LiBiSCl2 [Cmcm] | LDA (VWN) | calculated E_g (direct) 2.298 eV